Calculated properties

DFT-r2SCAN predicts that a sheet of CrOF has a conduction band minimum below the vacuum level of 4.9 eV. PBE+U gives NaTiMn2F10 [Fdd2] a ΔHf of -3.2 eV per atom. PET-MAD-S 1.6 (machine-learned potential) gives In2Al3NP4 [R3m] a ΔHf of -0.5 eV per atom. DFT-PBE predicts that Ag2Cu2Al [R3m] (+1.6% biaxial strain in the (0001) plane, other dimensions held) has a calculated Eg of 0.0 eV.